Compound & Symmetry & Functional & Formation energy [eV per atom] \\
\hline
EuPdAgAs$_{2}$ & P4/nmm, #129 & MACE-MPA-0 (machine-learned potential) & -0.7 \\